Computed values

* ZnGeN2 in R3m, (11-20) surface, 9.7 Å film: rVV10 (remark: doubtful: it includes the strain energy of another functional's geometry) E_surf 1.39 J/m^2
* rhombohedral InGaSSe in R3m: HSE06 theoretical E_g 1.56 eV
* cubic Li3SbTe4 in P-43m, arsenic on the tellurium site, 1/16 substitution: r2SCAN total magnetic moment per cell 1 μB, largest local spin magnetic moment μ_spin 0.322 μB
* trigonal PbCdSnTe3 in P3m1, neutral native lead interstitial, 24-atom cell, μ_i = μ_i(pure element): rSCAN (remark: doubtful: it includes the strain energy of another functional's geometry) formation enthalpy 1.54 eV
* tetragonal RuPt in P4/mmm, iridium on the ruthenium site, -1.6% biaxial strain in the (001) plane, 1/16 doping: PBEsol ΔE_sub 0.07 eV
* AlGa3TeSeS2, sheet: r2SCAN electron affinity 3.90 eV
* monoclinic ZrTi5N6 in C2/m, neutral zirconium-on-titanium antisite defect (site 1 of 3), 24-atom cell, μ_i = μ_i(pure element): r²SCAN+D3(BJ)-ATM (remark: doubtful: it includes the strain energy of another functional's geometry) formation enthalpy 0.17 eV
* hexagonal NbWS4 in P-6m2, neutral missing tungsten atom, 24 atoms/cell: PBE+D3(BJ) DOS within ~0.4 eV of E_F 0.663 states/eV per atom
* rutile (titanium dioxide), chlorine on the oxygen site, 1/16 substitution: PBEsol (remark: doubtful) total magnetic moment per cell 0.435 μB, largest local spin magnetic moment μ_spin 0.082 μB
* B1 yttrium monoselenide(0 0 1) surface, 8.5 Å thick film: PET-OMAD-S (machine-learned potential) E_surf 0.49 J/m^2
* B20 NiSi in P213, (110) surface, 9.5 Å film: r2SCAN average nearest-neighbor distance 2.294 Å, distance between the top and bottom atomic planes of the slab 9.031 Å, separation of the closest pair of atoms 2.245 Å
* Si9Ge3N16 in P1, neutral N vacancy (site 3 of 16), 28-atom cell: PBE total magnetic moment per cell 1 μB, largest local spin magnetic moment μ_spin 0.093 μB